First-principles data

HSE03 run on W (tungsten) in Pm-3n, (110) surface, 11.6 Å slab (remark: doubtful: it includes the strain energy of another functional's geometry) finished: specific surface energy = 4.0 J/m²; vs experiment: W (Im-3m): mean surface energy = 2.9 J/m² (crystal-vapour)
HSE06 run on B4NP2As in Cm, (010) surface, 7.6 Å film (remark: doubtful: it includes the strain energy of another functional's geometry) finished: specific surface energy = 0.3 J/m²